DFT results

a Ga dangling bond back-bonded to three As atoms near the Al2O3/In0.5Ga0.5As(110) interface (1.2 Å into the In0.5Ga0.5As from interface 1, the upper (110) face of In0.5Ga0.5As against Al2O3, total charge +1, reaction: Ga-H + H in a bond of the channel → bare Ga + H2) was studied in HISS (remark: one path at one site in one model; the bonds that change differ from those named; the reactants have a lower arrangement; not checked against measurements), where its barrier for the forward reaction equals 0.89 eV and its energy change of the reaction (products minus reactants) equals -0.48 eV.

Within PBEsol on HSE06 geometries, the S-vacancy pair (SN–VAl) in aluminium nitride (charge +1, spin 3/2, about Cs symmetry, nucleus: Al with 4 N at 1.88 to 1.89 Å, 1.88 Å from the atom with the most spin, mean of 2 alike, the higher in isotropic coupling's size of 2 such) (remark: the ground state is unsure) is found to have a ²⁷Al quadrupolar coupling constant of -2.74 MHz and a Voronoi atomic spin population ρ of 0.001 electrons.

Within LAK with a full core hole on r2SCAN geometries, an O atom (neighbours In at 2.13 Å (which has 5 O), In at 2.22 Å (5 O), In at 2.25 Å (5 O), In at 2.31 Å (6 O); 2.76 Å from the defect) at an O vacancy (charge +2; the missing O was bonded to 3 In; nearest metals In at 2.2 Å, In at 2.2 Å, In at 2.8 Å, In at 3.3 Å and In at 3.6 Å) in amorphous indium zinc oxide with an atomic In:Zn ratio of 2:1 (1 eV broadening, energies calibrated against the measured ZnO peak) (remark: not checked against measurements; a learned potential made the glass; includes a lasting rearrangement of the glass) is found to have an O K-edge XANES peak height (absolute cross section, peak 1 of 3) of 1.29 Mb, a σ_abs at O K-edge peak 2 of 3 of 0.54 Mb and a photoabsorption cross-section σ at the 3rd of 3 O K-edge peaks of 0.49 Mb.

Within ωB97M-V/C-PCM//B3LYP-D4, the aqueous cleavage of the Si-N bond of Si(NH2)2(OH)-N(SiH3)2 (a cluster model of silicon nitride) by F⁻ with NH4⁺ (3 further explicit waters, etchant at 1 mol/L, its parts already together, an alternative to the lowest path found, associative path) (remark: this method missed its lab check; ωB97M-V's Si-N barriers are far below those from measured etch rates) is found to have a ΔG‡(25 °C, largest rise from reactants or any earlier minimum) of 90.7 kJ mol⁻¹.